ordered Hf0.5Zr0.5O2 in Pc, no. 7, Pt_Hf center, polar orthorhombic phase, Hf and Zr in alternate (001) planes, charge -3, spin 1/2, about C1 symmetry, nucleus: Pt with 3 O at 2.00 to 2.26 Å, 1 Zr at 2.77 Å and 1 Hf at 2.94 Å, part of the defect and with the most spin by PBEsol on HSE06 geometries (remark: transition-metal guests' couplings missed their lab check; this charge is never the stable one; the orbital term is left out, and may be large) -> axial component (A∥ − A_iso)/2 of the ¹⁹⁵Pt hyperfine tensor -202 MHz